{"formula": "pristine (-111) facet of m-HfO2", "case": "N atom (bonded to H and 2 C, and to Hf of the surface) of intact adsorbed HNMe2, surface coverage 0.76 nm⁻²", "xc": "PBEsol ΔSCF on r2SCAN+rVV10 geometries", "remark": "its lab check passed, but had no case like this", "N 1s BE (vs. E_vac of the adsorbate-free surface, one-point calibration to experiment) [eV]": 405.32}
{"formula": "YAG (yttrium aluminum garnet)", "sg": "Ia-3d", "case": "Sc(Al) center, Wyckoff 16a site, 6-fold coordinated by O, mean neighbour distance 1.92 Å", "xc": "HSE06", "remark": "this charge state isn't settled", "shortest Sc–O bond length, q = +2 [angstrom]": 1.96, "distance of the Sc atom from the lattice site, charge +2 [angstrom]": 0.29, "shortest Sc–O bond length, q = 0 [angstrom]": 2.06, "distance of the Sc atom from the lattice site, charge 0 [angstrom]": 0.00}